DFT results

We ran r²SCAN on Ti$_{\mathrm{Zn}}$ (q = 0) in Ti-Ni-Zn compound Ti$_2$Ni$_9$Zn (P4/mmm, No. 123) (48-atom simulation cell) (remark: doubtful) and found that its DOS near E$_F$ (about ±0.4 eV) is 0.581 states/eV per atom, its total spin moment per cell is 3.47 μ_B and its largest local magnetic moment (spin contribution) is 0.339 μ_B.